PET-OMAD-S+D3(BJ) (machine-learned potential) run on ordered In0.75Al0.25As (Pm, monoclinic), neutral missing arsenic atom (site 2 of 8), 32 atoms per supercell, pure elements as reference finished: formation enthalpy = 1.9 eV
SevenNet-l3i5 (machine-learned potential) run on RhF3 (Fd-3m, cubic), neutral missing fluorine atom, F-rich environment, 32 atoms per supercell finished: formation enthalpy = 3.9 eV